{"compound": "BiSbSe3", "space_group": "#160", "system": "nanosheet, 3L", "method": "PBE", "remark": "doubtful", "ionisation energy [eV]": 5.4}